Calculated properties

An O atom (bonded to 3 Ga; 3.64 Å from the defect) at interstitial H (charge -1; as a hydroxyl; nearest metals Ga at 2.3 Å, In at 2.8 Å, In at 2.9 Å, In at 3.2 Å and In at 3.3 Å) in non-crystalline InGaZnO4 was studied in HSE06 on r²SCAN geometries (remark: such values missed their lab check; a learned potential made the glass; it may ionize in a larger cell; metals trap two of the electrons, and in HSE06 such forms are almost never as stable as charge +1), where its ¹⁷O NMR quadrupolar coupling parameter C_Q equals 4.03 MHz.